First-principles data

We ran ωB97M-V//r2SCAN+rVV10 on acetic acid adsorbed on α-cristobalite SiO2(101) with 4.9 F per nm² (molecular adsorption, coverage 0.61 nm⁻²) (remark: not checked against measurements) and found that its E_ad (negative values indicate attraction to the surface) is -0.55 eV.
We ran r2SCAN + T-matrix and Boltzmann transport on a substitutional Sb impurity at the Ga site in ZnInGaO4 (IGZO) (R3m, no. 160) (ordered structure, +2 charge state, defect concentration 1×10²⁰ cm⁻³, electron-phonon scattering neglected) (remark: this method missed its lab check on dopants that give free carriers; the defect's scattering is probably a little low; the real, disordered material conducts heat much less well) and found that its lattice thermal conductivity perpendicular to the c axis at 300 K is 23.5 W m-1 K-1 and its κ_ph(300 K) along c is 18.4 W m-1 K-1.
We ran r2SCAN ΔSCF on r2SCAN+rVV10 geometries on an N atom (in F5H5HfN3W; bonded to W and Hf; accepting an H bond from N) of the adsorbed product of the step Hf-N-H* + WF6 → Hf-N-WF5* + HF (earlier: HfCl4 binds at N-H and loses Cl as HCl, then NH3 replaces the grafted group's Cl with NH2, releasing HCl (three times)) on β-Si3N4(0001) surface with 6.0 NH2 and 6.0 NH groups per nm² (adsorbate coverage of 0.67 per nm²) (remark: its lab check passed, but had no case like this; the product may have lower forms) and found that its N 1s core-electron binding energy (CEBE) from the adsorbate-free substrate's vacuum level on a scale anchored to one measured line is 400.46 eV, its XPS chemical shift of N 1s from the substrate component is 0.04 eV, its N 1s BE shift from the substrate line (initial-state part only) is 0.22 eV and its screening component of the substrate-referenced nitrogen 1s binding-energy shift is -0.18 eV.
We ran transition-state theory on rev-vdW-DF2//r2SCAN+rVV10 on the reaction [CO2]H* + RuO4 → [CO2]ORuO2(OH)* at a full inhibitor layer of HCOOH (bound by HCOOH → CHO2* + ½ H2; 5.6 per nm²) on bare TiN(100) (1.78 nm² cell, gas at 10 Pa) (remark: not checked against measurements; its electronic state is in doubt; the adsorbed precursor is ionized, so this holds only at about one per cell; with estimated vibrations) and found that its log10 of the net turnover frequency in s⁻¹ at 150 °C, neglecting competing reactions is 0.8, its log10 of the net turnover frequency in s⁻¹ at 250 °C, neglecting competing reactions is 0.5 and its log10 of the net turnover frequency in s⁻¹ at 350 °C, neglecting competing reactions is 0.4.